ordered Ge₀.₄Si₀.₆ (R3̄m, #166) by HSE06 -> computed VBM–CBM gap 1.08 eV